amorphous Ga-Zn-O with Ga:Zn = 2:1, Zn atom (bonded to 4 O; to 5 O without the defect; 3.93 Å from the defect) at an O vacancy holding one H (charge -1; as H on metal; the missing O was bonded to 3 Ga; nearest metals Ga at 1.2 Å, Ga at 1.8 Å, Ga at 2.8 Å, Ga at 2.9 Å and Zn at 3.5 Å) | LAK on r2SCAN geometries (remark: such values missed their lab check; a learned potential made the glass; metals trap two of the electrons) | ⁶⁷Zn NMR quadrupolar coupling parameter C_Q: 28.6 MHz
amorphous In-Zn-O with In:Zn = 1:2, Zn atom (bonded to 4 O; to 5 O without the defect; 3.70 Å from the defect) at an O vacancy holding one H (charge -1; as H on metal; the missing O was bonded to 3 In and 2 Zn; nearest metals In at 1.8 Å, Zn at 2.1 Å, In at 2.3 Å, In at 2.8 Å and Zn at 2.9 Å) | LAK on r2SCAN geometries (remark: such values missed their lab check; a learned potential made the glass; it may ionize in a larger cell; metals trap two of the electrons, and in HSE06 such forms are almost never as stable as charge +1) | ⁶⁷Zn NMR quadrupolar coupling parameter C_Q: -19.9 MHz
amorphous In-Ga-Zn-O (In:Ga:Zn = 2:1:2), Zn atom (bonded to 5 O at 1.97 to 2.46 Å), defect-free, quenched sample 7 | LAK on r2SCAN geometries (remark: such values missed their lab check; a learned potential made the glass) | ⁶⁷Zn NMR quadrupolar coupling parameter C_Q: -19.6 MHz
amorphous In-Zn-O with In:Zn = 1:3, Zn atom (bonded to 4 O; 3.07 Å from the defect) at an O vacancy with one H 3.4 Å away (charge -1; as H on metal; the missing O was bonded to 3 In and 1 Zn; the metals nearest to the vacant site are In at 1.7 Å, Zn at 2.0 Å, Zn at 2.2 Å, Zn at 2.7 Å and Zn at 3.0 Å) | r²SCAN (remark: such values missed their lab check; a learned potential made the glass; it may ionize in a larger cell; metals trap two of the electrons, and in HSE06 such forms are almost never as stable as charge +1) | ⁶⁷Zn NMR quadrupolar coupling parameter C_Q: 12.1 MHz | quadrupolar asymmetry parameter ηQ: 0.44
amorphous In-Zn-O with In:Zn = 2:1, Zn atom (bonded to 3 O; 3.98 Å from the defect) at interstitial H (charge -1; as H on metal; nearest metals In at 1.7 Å, Zn at 1.8 Å, In at 2.1 Å, In at 3.3 Å and In at 3.4 Å) | LAK on r2SCAN geometries (remark: such values missed their lab check; a learned potential made the glass; usually not the lowest form at this charge) | ⁶⁷Zn NMR quadrupolar coupling parameter C_Q: 51.8 MHz
amorphous Ga-Zn-O with Ga:Zn = 1:1, Zn atom (bonded to 5 O; to 4 O without the defect; 2.66 Å from the defect) at interstitial H (charge -1; as a hydroxyl; nearest metals Zn at 2.5 Å, Ga at 2.6 Å, Ga at 2.6 Å, Zn at 2.7 Å and Zn at 2.9 Å) | HSE06 on r2SCAN geometries (remark: such values missed their lab check; a learned potential made the glass; metals trap two of the electrons) | ⁶⁷Zn NMR quadrupolar coupling parameter C_Q: 19.9 MHz
amorphous In-Zn-O with In:Zn = 1:5, Zn atom (bonded to 3 O and 1 H; to 4 O without the defect; 1.68 Å from the defect) at an O vacancy with one H 4.0 Å away (charge -1; as H on metal; the missing O was bonded to 4 Zn; the metals nearest to the vacant site are In at 1.9 Å, Zn at 2.0 Å, Zn at 2.0 Å, Zn at 2.0 Å and In at 3.2 Å) | r²SCAN (remark: such values missed their lab check; a learned potential made the glass; it may ionize in a larger cell; metals trap two of the electrons, and in HSE06 such forms are almost never as stable as charge +1) | ⁶⁷Zn NMR quadrupolar coupling parameter C_Q: 13.5 MHz | quadrupolar asymmetry parameter ηQ: 0.65
amorphous In-Ga-Zn-O (In:Ga:Zn = 1:2:1), Zn atom (bonded to 5 O at 1.98 to 2.16 Å), defect-free, quenched sample 5 | LAK on r2SCAN geometries (remark: such values missed their lab check; a learned potential made the glass) | ⁶⁷Zn NMR quadrupolar coupling parameter C_Q: -13.4 MHz
amorphous Ga-Zn-O with Ga:Zn = 1:2, Zn atom (neighbours O at 1.92, 1.92 and 2.05 Å; H at 1.63 Å; nearest metal Zn at 2.60 Å; 1.63 Å from the defect) at an O vacancy with one H 3.9 Å away (charge -1; as H on metal; the missing O was bonded to 4 Zn; the metals nearest to the vacant site are Zn at 1.6 Å, Zn at 1.8 Å, Zn at 1.9 Å, Zn at 2.1 Å and Zn at 2.9 Å) | HSE06 on r2SCAN geometries (remark: such values missed their lab check; a learned potential made the glass; it may ionize in a larger cell; metals trap two of the electrons, and in HSE06 such forms are almost never as stable as charge +1) | ⁶⁷Zn NMR quadrupolar coupling parameter C_Q: 32.6 MHz | quadrupolar asymmetry parameter ηQ: 0.40
amorphous Ga-Zn-O with Ga:Zn = 1:5, Zn atom (bonded to 4 O at 1.92 to 2.01 Å), defect-free, quenched sample 5 | r2SCAN with semicore states (remark: such values missed their lab check; a learned potential made the glass) | ⁶⁷Zn NMR quadrupolar coupling parameter C_Q: 12.4 MHz
amorphous InGaZnO4 (cooled at 3 K/ps), Zn atom (bonded to 4 O; 3.16 Å from the defect) at an O vacancy with one H 4.4 Å away (charge +1; as H on metal; the missing O was bonded to 2 Ga and 1 Zn; the metals nearest to the vacant site are Ga at 1.8 Å, Ga at 2.0 Å, Zn at 2.7 Å, Zn at 2.9 Å and Zn at 3.2 Å) | r²SCAN (remark: such values missed their lab check; a learned potential made the glass) | ⁶⁷Zn NMR quadrupolar coupling parameter C_Q: -18.7 MHz | quadrupolar asymmetry parameter ηQ: 0.74
amorphous In-Zn-O with In:Zn = 1:1, Zn atom (bonded to 4 O; 3.92 Å from the defect) at interstitial H (charge -1; as a hydroxyl; nearest metals In at 2.5 Å, In at 2.7 Å, In at 2.8 Å, In at 2.8 Å and In at 3.1 Å) | r²SCAN (remark: such values missed their lab check; a learned potential made the glass; it may ionize in a larger cell; metals trap two of the electrons, and in HSE06 such forms are almost never as stable as charge +1) | ⁶⁷Zn NMR quadrupolar coupling parameter C_Q: 11.6 MHz | quadrupolar asymmetry parameter ηQ: 0.12
amorphous In-Ga-Zn oxide (In:Ga:Zn = 3:1:1), Zn atom (neighbours O at 1.98, 2.02 and 2.05 Å; H at 1.63 Å; nearest metal Ga at 2.90 Å; 1.63 Å from the defect) at interstitial H (charge -1; as H on metal; nearest metals Zn at 1.6 Å, Ga at 1.8 Å, In at 3.1 Å, In at 3.3 Å and In at 3.3 Å) | LAK on r2SCAN geometries (remark: such values missed their lab check; a learned potential made the glass; usually not the lowest form at this charge) | ⁶⁷Zn NMR quadrupolar coupling parameter C_Q: -11.1 MHz | quadrupolar asymmetry parameter ηQ: 0.25
amorphous In-Ga-Zn-O (In:Ga:Zn = 1:4:1), Zn atom (bonded to 4 O; 3.94 Å from the defect) at an O vacancy (charge +2; the missing O was bonded to 2 Ga and 1 Zn; nearest metals Zn at 2.0 Å, Ga at 2.4 Å, Ga at 3.0 Å, Zn at 3.5 Å and In at 3.6 Å) | LAK on r2SCAN geometries (remark: such values missed their lab check; a learned potential made the glass) | ⁶⁷Zn NMR quadrupolar coupling parameter C_Q: -19.6 MHz
amorphous In-Ga-Zn-O (In:Ga:Zn = 1:1:4), Zn atom (bonded to 4 O; to 5 O without the defect; 3.87 Å from the defect) at interstitial H (charge -1; as a hydroxyl; nearest metals Ga at 2.4 Å, Ga at 2.6 Å, Ga at 2.6 Å, Zn at 2.7 Å and Zn at 2.8 Å) | r²SCAN (remark: such values missed their lab check; a learned potential made the glass; it may ionize in a larger cell; metals trap two of the electrons, and in HSE06 such forms are almost never as stable as charge +1; includes a lasting rearrangement of the glass) | ⁶⁷Zn NMR quadrupolar coupling parameter C_Q: -14.4 MHz | quadrupolar asymmetry parameter ηQ: 0.65
amorphous In-Ga-Zn-O (In:Ga:Zn = 1:3:2), Zn atom (bonded to 4 O; 3.68 Å from the defect) at interstitial H (charge -1; as H on metal; nearest metals Ga at 1.6 Å, Zn at 2.3 Å, Zn at 2.4 Å, Ga at 2.7 Å and Zn at 3.1 Å) | r²SCAN (remark: such values missed their lab check; a learned potential made the glass; usually not the lowest form at this charge) | ⁶⁷Zn NMR quadrupolar coupling parameter C_Q: 27.2 MHz | quadrupolar asymmetry parameter ηQ: 0.56
amorphous In-Ga-Zn-O (In:Ga:Zn = 2:1:1), Zn atom (bonded to 4 O; 2.53 Å from the defect) at interstitial H (charge +1; as a hydroxyl; nearest metals Zn at 2.5 Å, In at 2.6 Å, Zn at 2.7 Å, Ga at 2.9 Å and Zn at 2.9 Å) | r²SCAN (remark: such values missed their lab check; a learned potential made the glass; includes a lasting rearrangement of the glass) | ⁶⁷Zn NMR quadrupolar coupling parameter C_Q: 22.2 MHz | quadrupolar asymmetry parameter ηQ: 0.65
amorphous In-Ga-Zn-O (In:Ga:Zn = 2:1:3), Zn atom (bonded to 4 O; 3.53 Å from the defect) (the higher in coupling of 2 such) at an O vacancy (charge 0; the missing O was bonded to 3 In; nearest metals In at 1.9 Å, In at 2.0 Å, In at 2.6 Å, Ga at 2.7 Å and Ga at 3.2 Å) | r²SCAN (remark: such values missed their lab check; a learned potential made the glass; the sign means little, as η is near 1) | ⁶⁷Zn NMR quadrupolar coupling parameter C_Q: 25.6 MHz | quadrupolar asymmetry parameter ηQ: 0.94
amorphous In-Ga-Zn-O (In:Ga:Zn = 1:1:2), Zn atom (bonded to 4 O; 2.40 Å from the defect) at interstitial H (charge +1; as a hydroxyl; nearest metals Zn at 2.4 Å, Zn at 2.4 Å, Zn at 2.5 Å, In at 2.7 Å and Zn at 2.8 Å) | HSE06 on r2SCAN geometries (remark: such values missed their lab check; a learned potential made the glass; includes a lasting rearrangement of the glass) | ⁶⁷Zn NMR quadrupolar coupling parameter C_Q: -20.4 MHz
amorphous In-Ga-Zn oxide (In:Ga:Zn = 3:2:1), Zn atom (bonded to 4 O; 3.53 Å from the defect) at interstitial H (charge -1; as a hydroxyl; nearest metals Ga at 2.3 Å, In at 2.5 Å, Ga at 2.5 Å, In at 2.6 Å and In at 2.9 Å) | HSE06 on r2SCAN geometries (remark: such values missed their lab check; a learned potential made the glass; metals trap two of the electrons, and in HSE06 such forms are almost never as stable as charge +1; includes a lasting rearrangement of the glass) | ⁶⁷Zn NMR quadrupolar coupling parameter C_Q: -24.4 MHz
amorphous In-Ga-Zn-O (In:Ga:Zn = 1:3:6), Zn atom (bonded to 4 O at 1.90 to 2.00 Å), defect-free, quenched sample 8 | r2SCAN with semicore states (remark: such values missed their lab check; a learned potential made the glass) | ⁶⁷Zn NMR quadrupolar coupling parameter C_Q: -16.3 MHz
amorphous In-Ga-Zn oxide (In:Ga:Zn = 5:1:6), Zn atom (bonded to 4 O; 2.91 Å from the defect) at interstitial H (charge +1; as a hydroxyl; nearest metals In at 2.6 Å, In at 2.7 Å, In at 2.7 Å, Zn at 2.9 Å and Ga at 2.9 Å) | r²SCAN (remark: such values missed their lab check; a learned potential made the glass; includes a lasting rearrangement of the glass) | ⁶⁷Zn NMR quadrupolar coupling parameter C_Q: 16.1 MHz | quadrupolar asymmetry parameter ηQ: 0.52
amorphous In-Ga-Zn oxide (In:Ga:Zn = 2:3:1), Zn atom (bonded to 4 O at 1.86 to 2.08 Å), defect-free, quenched sample 3 | LAK on r2SCAN geometries (remark: such values missed their lab check; a learned potential made the glass; the sign means little, as η is near 1) | ⁶⁷Zn NMR quadrupolar coupling parameter C_Q: -23.5 MHz
amorphous Ga-Zn oxide (Ga:Zn = 5:1), Zn atom (bonded to 5 O at 1.91 to 2.23 Å), defect-free, quenched sample 7 | LAK on r2SCAN geometries (remark: such values missed their lab check; a learned potential made the glass) | ⁶⁷Zn NMR quadrupolar coupling parameter C_Q: 36.3 MHz
amorphous In-Ga-Zn oxide (In:Ga:Zn = 4:1:1), Zn atom (bonded to 4 O at 1.97 to 2.10 Å), defect-free, quenched sample 6 | LAK on r2SCAN geometries (remark: such values missed their lab check; a learned potential made the glass) | ⁶⁷Zn NMR quadrupolar coupling parameter C_Q: 20.5 MHz
amorphous In-Ga-Zn-O (In:Ga:Zn = 5:1:3), Zn atom (bonded to 4 O; 3.31 Å from the defect) at an O vacancy holding one H (charge -1; as H on metal; the missing O was bonded to 4 In; nearest metals In at 1.7 Å, In at 1.8 Å, In at 2.2 Å, In at 2.4 Å and Zn at 3.2 Å) | HSE06 on r2SCAN geometries (remark: such values missed their lab check; a learned potential made the glass; it may ionize in a larger cell; metals trap two of the electrons, and in HSE06 such forms are almost never as stable as charge +1) | ⁶⁷Zn NMR quadrupolar coupling parameter C_Q: 14.7 MHz